r2SCAN+rVV10 predicts that the reaction As-As + H2 → As-H + H-As of one molecule with one As-As bond in amorphous As2Se3 (at one 2.54 Å bond picked for a low transition state, with the attacked As bonded to 2 Se and 1 As, and the leaving As to 2 Se and 1 As at angles of 84° and 99° to the bond, before the molecule comes) (remark: a learned potential made the glass) has an atoms-in-molecules (AIM) charge on the As undergoing attack of 0.36 e and a Bader charge q(As) of the leaving atom of 0.33 e.